DFT results

At the r2SCAN level, tetragonal SmAuSb2 in P4/nmm shows a plasma energy (a) of 5.7 eV and a plasma energy (c) of 2.5 eV.
According to HSE06+SOC, n-type carriers in cubic Cd3ZnO4 in P-43m has a highest power factor over relaxation time (300 K) of 1.6 ×10¹⁰ W/(m K² s), a highest power factor over relaxation time (600 K) of 4.6 ×10¹⁰ W/(m K² s) and a highest power factor over relaxation time (900 K) of 8.3 ×10¹⁰ W/(m K² s).
According to r2SCAN+rVV10, Tl2ZrS3 in P21/m has an energy above hull of 0.0 meV/atom, a cohesive energy of 4.50 eV/atom, a density of 6.53 g/cm³ and a formation energy with spin-orbit coupling of -1.131 eV/atom.
According to r2SCAN, tetragonal Zr2NiRuSb2 in I-42d (remark: signs depend on the cell's orientation) has a second-harmonic coefficient (d14) of 41.3 pm/V.
At the r2SCAN level, Mg3ZnO4 in P4/mmm shows a Frohlich coupling (hole) of 3.1 and a Frohlich coupling (electron) of 1.6.
According to HSE06, rhombohedral BiNi2ScO6 in R3 has an electronic permittivity of 4.96, a refractive index of 2.23, a birefringence of 0.053, a reflectance below the gap of 0.145 and an electronic polarisability of 15.4 Å³ per formula unit.
According to r2SCAN, tetragonal Fe3Co in P4/mmm has a highest phonon frequency of 326 cm-1, a mean phonon frequency of 234 cm-1, a Debye temperature of the mean phonon frequency of 448 K, a widest phonon gap of 0 cm-1, a zero point energy of 43.5 meV/atom and an isochoric specific heat at 298 K of 0.395 J/(g K).
According to r2SCAN, triclinic Ho2Zn(SO4)2(TeO3)2 in P-1 has a nearest neighbours (S–O) of 1.47 Å, a nearest neighbours (Te–O) of 1.88 Å, a nearest neighbours (Zn–O) of 2.02 Å and a nearest neighbours (Ho–O) of 2.24 Å.
At the r2SCAN level, GaAlO2 in R-3m (remark: without LO-TO splitting) shows a top optical phonon of 726 cm-1.
At the HSE06+SOC level, n-type carriers in monoclinic Ru2As3P in Pm shows a highest power factor over relaxation time (300 K) of 7.8 ×10¹⁰ W/(m K² s), a highest power factor over relaxation time (600 K) of 22 ×10¹⁰ W/(m K² s) and a highest power factor over relaxation time (900 K) of 48 ×10¹⁰ W/(m K² s).
At the r2SCAN+rVV10 level, triclinic Ba2Te3 in P-1 (temperature: 300 K) shows a lattice thermal conductivity (a) of 1.2 W/(m K), a lattice thermal conductivity (b) of 1.2 W/(m K) and a lattice thermal conductivity (c) of 1.0 W/(m K).
At the r2SCAN+U level, rhombohedral FeSiP3O11 in R-3c (remark: without LO-TO splitting) shows a top optical phonon of 1325 cm-1.